Calculated properties

Calculations on Pb_Al (site 3 of 3) in Al3GaB2N6 (Cm) (1 in 9) with DFT (LDA) (remark: doubtful: it includes the strain energy of another functional's geometry) yield a substitutional energy of 7.66 eV.

With DFT-PBEsol, we obtain for Ga_Pt in Pd2Pt (P-3m1) (1 in 9) a substitutional energy of -1.74 eV.

Calculations on Li substituting for Ag in AgMg2GaS4 (Pmn21) (1 in 4) with DFT-PBEsol yield a substitutional energy of -2.03 eV.

Calculations on Li substituting for Cu in CuS (P42/mmc) (1 in 16) with DFT-PBEsol yield a substitutional energy of -1.35 eV.

Calculations on O_B in ThB2C (R-3m) (1 in 12) with DFT-PBEsol yield a substitutional energy of -0.06 eV.

With PET-OMat-S (machine-learned potential), we obtain for Al substituting for Cu in CuCr2Se4 (I41/amd) (1 in 4) a substitutional energy of -1.42 eV.

Calculations on Sn_W in WHfN2 (P-6m2) (1 in 9) with DFT-PBEsol yield a substitutional energy of 3.93 eV.

With DFT (LDA), we obtain for Ga_Al in YAl2 (yttrium dialuminide) (Fd-3m) (1 in 16) (remark: doubtful: it includes the strain energy of another functional's geometry) a substitutional energy of -0.15 eV.

Calculations on Ga_Cd in wurtzite cadmium sulfide (P63mc) (1 in 18) with DFT-r2SCAN yield a substitutional energy of 1.02 eV.

Calculations on Zn_Ga (next to 3 As and 1 Sb) in Ga2AsSb (P3m1) (1 in 18) with DFT-PBE (remark: doubtful) yield a substitutional energy of 0.22 eV.

With PET-MAD-S 1.6 (machine-learned potential), we obtain for Pb_In in Na3InO2 (Pmmm) (1 in 4) a substitutional energy of 0.08 eV.

With DFT-PBE, we obtain for Hf_Ta in TaP (tantalum phosphide) (P-6m2) (under -1.2% of biaxial strain in the (0001) plane, 1 in 18) a substitutional energy of -0.14 eV.